DFT results

Formula & Space group & Case & Functional & Remark & Result \\
\hline
surface-bound CN on the mixed Ru/Si-terminated (110) plane of RuSi with the CsCl crystal structure & - & in-plane cell area 0.97 nm² & RPBE//rev-vdW-DF2 & not checked against measurements; the surface itself rearranges; at best metastable in rev-vdW-DF2; a forced packing, past saturation & mean formation energy per adsorbate (14.4 per nm², against CH4(g), NH3(g) and H2(g)) 4.42 eV \\
the Al vacancy on Al/Sc-terminated L12 Al3Sc(100) & - & ideal cut, lowest-energy termination & DFT-PBEsol & the same calculation in r2SCAN missed its lab check on pure metals' adatoms; uses lower magnetic states in which it wasn't relaxed & migration barrier 2.59 eV; activation energy of diffusion, formation plus migration (stoichiometric crystal at 300 °C) 3.68 eV \\
hexagonal PbPdLa & P6̄2m & structure optimized with r2SCAN & HSE06 + Boltzmann transport with a constant mean free path & the same calculation in r2SCAN missed its lab check; so anisotropic that a polycrystal's value can lie far from the mean & ordinary weak-field Hall coefficient at 295 K (negative if electron-like) (field along a) 5.68 ×10⁻¹⁰ m³/C; ordinary weak-field Hall coefficient at 295 K (negative if electron-like) (field along c) -19.9 ×10⁻¹⁰ m³/C; ordinary weak-field Hall coefficient at 295 K (negative if electron-like) (averaged over directions) -2.85 ×10⁻¹⁰ m³/C \\
La_Ti in the TiN(001)–m-ZrO₂(010)–TiN(001) capacitor stack with 5.5 surplus O per nm² & - & electrode surface layer at interface 1, local coordination 5×N + 1×O, areal concentration 9.2×10¹³ cm⁻² & DFT (r2SCAN) & one site in one model & length of the La atom's shortest bond, to O 2.19 Å; Bader charge of the La atom 1.94 e \\
cubic TaC & Fm3̄m & silver diffusion via vacancies, C sublattice, paired with V_C, rich limits at the elemental references or the onset of spontaneous vacancy formation, other compounds not considered & optB86b-vdW on r²SCAN geometries & the same calculation in r2SCAN missed its lab check; diffusion in real samples may be far faster & activation energy of diffusion with equilibrium vacancies (Ta-rich) 3.17 eV; activation energy of diffusion with equilibrium vacancies (C-rich) 3.77 eV \\
InGaZnO₄ in the amorphous phase & - & Zn atom (with a share of the trapped electrons; neighbours O at 1.92, 2.08 and 2.19 Å; nearest metal Ga at 2.41 Å; 2.47 Å from the defect) at interstitial H (charge -1; as a hydroxyl; nearest metals Zn at 2.5 Å, Zn at 2.6 Å, In at 2.6 Å, In at 2.8 Å and Ga at 2.9 Å) & DFT (r2SCAN) & not checked against measurements; a learned potential made the glass; metals trap two of the electrons, and in HSE06 such forms are almost never as stable as charge +1; includes a lasting rearrangement of the glass; without the cell's charged background, about 0.2 eV higher per unit of positive charge; with the core hole its sign may differ & initial-state Zn 1s binding-energy shift (relative to its element's mean in the defect-free film) 0.63 eV; initial-state Zn 1s binding-energy shift (relative to the same atom without the defect) 0.17 eV \\
a-InGaZnO (In:Ga:Zn = 1:1:2) & - & In atom (bonded to 5 O at 2.06 to 2.17 Å), defect-free, melt-quenched sample 2 & r²SCAN with semicore states & such values missed their lab check, which had only other elements; a learned potential made the glass; the sign means little, as η is near 1 & quadrupole coupling C_Q of ¹¹⁵In -147 MHz \\
rutile TiO₂ with 1 Ti replaced by Ge in a supercell of 8 formula units & - & strained (110) film, lattice-matched in plane to MoO₂, space group No. 8, Cm & DFT-PBEsol & not checked against measurements; for one orientation of the dopants & strain energy relative to the stress-free cell 149.8 meV per formula unit; mean in-plane stress (positive if tensile) -8.0 GPa; strain imposed on the film's plane through the basal lattice constant (positive if tensile) 5.89 %; strain imposed on the film's plane through lattice constant c (positive if tensile) -5.55 % \\
clean Si(001)-2x1 & - & reaction PH3(g) → PH2* + H* (dissociative adsorption) at the two atoms of one dimer (bare Ge and bare Ge), A = 2.36 nm² per surface cell & transition-state theory on r²SCAN+rVV10 & this method missed its lab check on barriers & log10 of the rate of crossing the barrier in s⁻¹ (from the gas at 1 Torr, per free site, 400 °C) 3.8; log10 of the rate of crossing the barrier in s⁻¹ (from the gas at 1 Torr, per free site, 600 °C) 3.5; log10 of the rate of crossing the barrier in s⁻¹ (from the gas at 1 Torr, per free site, 800 °C) 3.4; log10 of the rate of crossing the barrier in s⁻¹ (from the gas at 1 Torr, per free site, 1000 °C) 3.3 \\
Si2N2O & Cmc21 & N on O's site next to a vacancy of O, charge 0, spin 1/2, about Cs symmetry, nucleus: Si with 1 O at 1.63 Å and 3 N at 1.72 Å, 4.16 Å from the atom with the most spin, mean of 2 alike & hybrid DFT (HSE06) & the isotropic part lacks core polarization & principal ²⁹Si hyperfine value (smallest in size) -5.40 MHz; principal ²⁹Si hyperfine value (middle in size) -5.56 MHz; principal ²⁹Si hyperfine value (largest in size) -7.94 MHz \\
Al-terminated θ-CuAl2(110) with one adsorbed C atom per cell & - & cut with its top layer 1.35 Å above the next (Al) layer, termination variant 1, 163 Å² surface cell & r²SCAN + Boltzmann transport & this method missed its lab check on pure metals & diffuseness 1 - p of electron scattering (share of drift momentum lost, 0 if specular) 0.647; added resistivity times thickness per surface of a thick film (averaged over current directions) 8.48 μΩ cm nm; added resistivity times thickness per surface of a thick film (current along [001]) 7.81 μΩ cm nm; added resistivity times thickness per surface of a thick film (current along [1-10]) 9.14 μΩ cm nm; diffuse-scattering cross-section per defect 42.5 Å²; rise in resistivity times thickness over the clean surface's, scaled to one defect per nm² 5.57 μΩ cm nm \\
amorphous Si4O5N2 & - & reaction Si-N + NH3 → Si-NH2 + H-N of one molecule with one Si-N bond, at one 1.76 Å bond picked as typical, with the attacked Si bonded to 3 O and 1 N, and the leaving N to 3 Si at angles of 111° and 119° to the bond & r²SCAN+rVV10 & this method missed its lab check on reaction energies; a learned potential made the glass & reaction energy (from the free gas and the empty glass, negative if favourable) 1.56 eV \\
reaction Ru(Me-amd)(CO)2* → Ru(CO)2* + Me-amd* on Ru(0001) & - & Me-amd: N,N'-dimethylacetamidinate & rev-vdW-DF2 & DFT didn't follow the whole path & Ru-N distance in the transition state (breaking bond) 2.81 Å; magnitude of the transition state's imaginary frequency (rigid slab) 75 cm-1; net Bader charge on the adsorbate in the transition state -0.88 e; zero-point correction to the forward barrier -0.04 eV \\
monoclinic ZrO₂ & P2₁/c & Y(Zr) center & r²SCAN with HSE06 band edges & a further charge may be stable; this method missed its lab check & only stable charge -1 e \\
the reaction SiH2Cl2* → SiH2Cl* + Cl* on Co(0001) & - & - & r²SCAN+rVV10//rev-vdW-DF2 & the same calculation in rev-vdW-DF2 missed its lab check; it probably has a faster way to split; only an estimate, as no saddle converged; a reactant or product has no intact minimum & energy of the transition state relative to the gas-phase reactant -0.32 eV \\
gaseous YF & - & name: yttrium monofluoride & ωB97M-V without VV10//ωB97X-D3(BJ) & not checked against measurements & mean static electronic polarizability 17.5 Å³ \\
amorphous HfO₂ with 6.7 OH/nm² & - & reaction O-H* + Hf(MeCp)2Me(OMe) → O-Hf(MeCp)2(OMe)* + CH4 (Hf(MeCp)2Me(OMe) = methoxo(methyl)bis(methylcyclopentadienyl)hafnium) at a full inhibitor layer of butylphosphonic acid (bound by BuPO3H2 + OH* → PC4H10O3* + H2O; 3.3 per nm²), A = 1.19 nm² per cell & r²SCAN+rVV10 & not checked against measurements; a spectator ligand has slipped on or left its metal; one patch of a glass that a learned potential made & reaction energy (from the separated reactants to the adsorbed products) 0.25 eV \\
a-InGaZnO (In:Ga:Zn = 2:3:1) & - & metal with a share of the trapped electrons at an O vacancy (charge 0) & r²SCAN ΔSCF & not checked against measurements; a learned potential made the glass & core-level Ga 2p binding-energy shift (relative to its element's mean in the defect-free film, mean over 7 sites where that is Ga) -0.34 eV; core-level Ga 2p binding-energy shift (relative to its element's mean in the defect-free film, lowest of 7 sites where that is Ga) -0.71 eV; core-level Ga 2p binding-energy shift (relative to its element's mean in the defect-free film, highest of 7 sites where that is Ga) -0.02 eV; scatter (1σ) of the core-level Ga 2p binding-energy shift (over 7 sites where that is Ga) 0.27 eV \\
Si(100)-(2×1), with one NH2 and one H on each dimer, and every NH2 on the same side of the row & - & surface Si atom (bonded to 3 Si, and to Cl of the adsorbate; 1.7 Å below the adsorbate-free surface's top heavy atom) beside reacted SiH2Cl2 (split into ClH4NSi (with NH2 from the slab, with no bond to the surface) and Cl (on Si)), coverage 0.85 per nm² & PBEsol ΔSCF on r²SCAN+rVV10 geometries & its lab check passed, but had no case like this; other products may be lower & core-level Si 2p3/2 binding energy (from the vacuum level of the adsorbate-free surface, calibrated to one measured line) 104.36 eV; core-level Si 2p3/2 binding-energy shift (relative to the substrate's own line) 0.97 eV \\
gaseous SiH2I & - & name: iodosilyl radical & binary-encounter-Bethe (BEB) theory on Hartree-Fock orbitals with an ωB97M-V threshold & not checked against measurements & electron-impact ionization rate coefficient (Maxwellian electrons, kT = 2 eV) 5.5e-16 m³/s; electron-impact ionization rate coefficient (Maxwellian electrons, kT = 3 eV) 3.7e-15 m³/s; electron-impact ionization rate coefficient (Maxwellian electrons, kT = 5 eV) 2e-14 m³/s; electron-impact ionization rate coefficient (Maxwellian electrons, kT = 10 eV) 8.6e-14 m³/s \\
tetragonal (P42/nmc) ZrO₂ co-doped with 3.12 at.% Sr and 3.12 at.% Mo (cation basis) & - & 0 GPa, Zr₃₀SrMoO₆₄ quasirandom supercell, single configuration & DFT-PBEsol & the same calculation in r2SCAN+rVV10 missed its lab check & mean static permittivity (at fixed strain) 43.8; lowest principal static permittivity (at fixed strain) 22.4; middle principal static permittivity (at fixed strain) 49.9; highest principal static permittivity (at fixed strain) 59.2 \\
C (interstitial) at the (110) NiAl // (0001) Ru coincidence interface & - & 0.93 nm² of interface per solute atom, supercell with 8:15 surface cells, rotation angle 30°, in-plane strains in Ru of -0.2% and -2.2% & DFT (r2SCAN) & this method missed its lab check; an idealized interface, with no sites tried inside the Ru; the conductor would break within itself first & Rice-Wang change in the work of separation per solute atom (negative if embrittling) (solute on the NiAl fracture surface) 0.24 eV; change in the work of separation per area (solute on the NiAl fracture surface) 0.04 J/m² \\
polar orthorhombic (Pca21) HfO2 with Y on 6.25% of the cation sites, Si on 3.12% of the cation sites and compensating vacancies on 1.56% of the O sites & - & stress-free, one quasi-random Hf29Y2SiO63 cell, lowest unconstrained path found for polarization reversal in 32 formula units & HSE06 on r²SCAN+rVV10 geometries & not checked against measurements; the saddle is unconfirmed & switching barrier 26.1 meV per formula unit \\
the aqueous reaction SiF3(OSi(OSiH3)3) + H2O → SiF3(OH) + Si(OH)(OSiH3)3 & - & undissociated molecules at 1 mol/L in pure water, no explicit solvent & LC-ωPBE-D3(BJ)/SMD//B3LYP-D4 & checked against only a few measurements & Gibbs energy of reaction at 25 °C -1.3 kJ/mol \\
amorphous Si₄₀C₄₄H₆₀ (SiC:H, [H] = 42 at.%) & - & reaction Si-H + H2O → Si-OH + H2 of one molecule with one Si-H bond, at one 1.49 Å bond picked for a low product, with the attacked Si bonded to 1 H and 3 C, and the leaving H to 1 Si, at the transition state & r²SCAN+rVV10 & the glass is a bond-switching model & Bader charge of the attacked Si 2.80 e; Bader charge of the leaving H -0.59 e; Bader charge of the molecule's O -1.35 e; Bader charge of the transferred H 0.55 e \\
single W adatom on Ta(110) with In in a quarter of its top layer & - & - & transition-state theory on PBEsol with r²SCAN+rVV10's prefactor & not checked against measurements; the added element's arrangement is assumed; the prefactor is assumed, and may be tenfold off & rate per path of exchange with a surface atom (25 °C) 3.3e-05 s⁻¹; rate per path of exchange with a surface atom (100 °C) 0.081 s⁻¹; rate per path of exchange with a surface atom (250 °C) 600 s⁻¹; rate per path of exchange with a surface atom (400 °C) 85000 s⁻¹ \\
Al-substituting S at the [001] symmetric tilt Σ5 (310) grain boundary in CsCl-type RuAl & - & solute concentration at the boundary of 1 atom/0.84 nm² & DFT (r2SCAN) & not checked against measurements & Rice-Wang change in the work of separation per solute atom (negative if embrittling) (solute at its most stable site on either fracture surface) -1.03 eV; change in the work of separation per area (solute at its most stable site on either fracture surface) -0.20 J/m²; free-surface segregation energy from a substitutional site in bulk RuAl (negative if bound) (solute at its most stable site on either fracture surface) -1.84 eV \\
cubic CoSi₂ & Fm3̄m & unsupported (111) film with a thickness of 0.61 nm, made, atomic layers: 6, termination: Si on Co (both surfaces), as-cut outer layer spacing: 0.77 Å, adsorbate: O (ordered, top surface), coverage: 8.2 atoms/nm² & RPBE on rescaled r²SCAN geometries & - & density of states at the Fermi level (per atom of the conductor) 0.634 states/(eV atom) \\
tetragonal Hf₀.₅Zr₀.₅O₂ (P42/nmc) with cation sites 12.5% occupied by Nb and 3.12% vacant as charge compensation & - & 0 GPa, Zr₁₄Hf₁₃Nb₄O₆₄ quasirandom supercell, single configuration & DFT-PBEsol & the same calculation in r2SCAN+rVV10 missed its lab check; the tetragonal cell is distorted, and is tetragonal only on average; linear only in small fields & mean static permittivity (at fixed strain) 47.1; lowest principal static permittivity (at fixed strain) 22.4; middle principal static permittivity (at fixed strain) 56.7; highest principal static permittivity (at fixed strain) 62.2 \\
Pca21 Al:HfO₂ (6.25% Al on the cation sublattice, 1.56% compensating V_O on the O sublattice, dopants filling adjacent (001) cation planes in sequence) & - & zero stress, Hf₃₀Al₂O₆₃ supercell, homogeneous switching with the polar and spacer layers exchanging roles & DFT-PBEsol & not checked against measurements & energy of the reversed state relative to the start, with the dopants left in place 26.5 meV per formula unit; spontaneous polarization (half the charge switched along c) 47.9 μC/cm² \\
iodine transfer from adsorbed SiI₂ to the Si-terminated TiSi(210) surface (b < c < a setting) to form adsorbed SiI & - & - & harmonic transition-state theory on r²SCAN+rVV10//rev-vdW-DF2 & the same calculation in rev-vdW-DF2 missed its lab check on barriers; a bond is so stretched that an adsorbate may be little more than its pieces & log10 of the forward rate constant in s⁻¹ (200 °C) 10.8; log10 of the forward rate constant in s⁻¹ (300 °C) 11.1; log10 of the forward rate constant in s⁻¹ (400 °C) 11.3 \\
one neon atom on defect-free free-standing hexagonal bilayer SiO₂ & - & - & HSE06-D3(BJ) on r²SCAN+rVV10 geometries & r2SCAN+rVV10 missed its lab check on the few such cases measured; partly strain, at r2SCAN+rVV10's lattice constant & energy relative to the free gas (at the transition state for passing through) 0.271 eV; barrier to pass through the sheet from its physisorption well 0.306 eV; barrier from its well within the opening to the highest point of its way through 0.297 eV \\